Relaxed structures from a DFT study of these cases:
- cleavage on the (0001) plane of Sb2Te3 (R-3m); tetradymite structure
- the (0001) surface of Sb2Te3 (R-3m); tetradymite structure, cut between atomic planes 2.98 Å apart, with Te outermost on both sides

They can include metastable forms, forms that only their symmetry keeps from distorting, and reference structures, such as a clean host or a free molecule. Many lattices were held, and may come from another functional. Learned potentials proposed many of the starting structures, and made any amorphous part.

The crystal (Sb2Te3), relaxed in rev-vdW-DF2 with the lattice free:
{"group": "R-3m", "cell": {"a": 4.323, "c": 30.561}, "sites": [["Sb", "6c", 0, 0, 0.3983], ["Te", "3a", 0, 0, 0], ["Te", "6c", 0, 0, 0.2123]]}
